First-principles data

compound, symmetry, case, functional, remark, result
BaInSr2, "I4/mmm, tetragonal", -, r2SCAN+SOC, -, atomic volume 47.4 Å3/atom
alpha-boron suboxide, -, at 6 GPa, PET-MAD-S 1.6 (machine-learned potential), -, "Tr(κ_L)/3 at 300 K 157.9 W/mK; κ_ph(300 K) perpendicular to the c axis 172.8 W/mK; c-axis component of the lattice thermal conductivity tensor at 300 K 128.1 W/mK; isotopically pure lattice thermal conductivity κ_pure at 300 K, averaged over x, y and z 181.3 W/mK"
GeNTi2, "R-3m, rhombohedral", -, DFT-PBEsol, without LO-TO splitting, highest-frequency Γ mode without LO–TO splitting 620 cm^-1
Nb4W, P-1, -, DFT-PBEsol, -, atomic volume 17.1 Å3/atom
BaS4Sc4Se4Sr, "C222, orthorhombic", -, hybrid DFT (HSE06), doubtful: it includes the strain energy of another functional's geometry, ΔH_mix relative to BaSc2S2Se2 (Cccm) and SrSc2S2Se2 (Cccm) 0.975 meV/atom
cesium tellurate, "I4/mmm, tetragonal", -, RS-DDH, -, calculated E_gap 3.58 eV
CuGaMg2Sr, "I4mm, tetragonal", on the lattice of SrMg2AuGa, hybrid DFT (HSE06), -, calculated E_gap 0.00 eV
Ag2PSe4, I-42m, -, DFT (LDA), -, average DOS within approximately ±0.2 eV of the Fermi level 0.568 states/eV per atom
Au4Ni3Pt, "R-3m, rhombohedral", -, DFT-PBEsol, -, total magnetic moment per atom 0.14 μ_B/atom
Br4PbSr, "P4/mmm, tetragonal", -, PET-OMAD-S (machine-learned potential), -, G_H 11.64 GPa; E_Hill 31.28 GPa; elastic stiffness constant C11 47.86 GPa; elastic stiffness constant C12 34.15 GPa; elastic stiffness constant C13 17.65 GPa; elastic stiffness constant C33 64.82 GPa
CuGeZn, "F-43m, cubic", on the lattice of AuZnGe, DFT-PBEsol, -, average DOS within approximately ±0.2 eV of the Fermi level 0.360 states/eV per atom; mean Fermi speed 10.17 10⁵ m/s; polarization-averaged intraband plasma energy 7.393 eV; ρ × λ (directional average) 9.537 10⁻¹⁶ Ω m²
H2Rb2SSe, "Pm, monoclinic", -, DFT-PBEsol, -, hole effective mass m_h* harmonically averaged over directions 0.934 m_0
CInOSc, "P63mc, hexagonal", -, DD-PBE0, -, calculated E_gap 1.54 eV
AlSi3W2, "P4mm, tetragonal", -, DFT (r2SCAN), -, "average DOS within approximately ±0.2 eV of the Fermi level 0.326 states/eV per atom; polarization-averaged intraband plasma energy 3.536 eV; in-plane Drude plasma frequency 4.039 eV; Drude ħω_p (c-axis component) 2.208 eV; ρ × λ (directional average) 18.72 10⁻¹⁶ Ω m²; bulk resistivity × MFP, basal plane 14.57 10⁻¹⁶ Ω m²"
WIr2Si2, P-3m1, -, DFT (LDA), -, formation energy -0.21 eV/atom
MgNOSc, "P4/mmm, tetragonal", at 3 GPa, PET-OMat-S+D3(BJ) (machine-learned potential), -, atomic volume 10.4 Å3/atom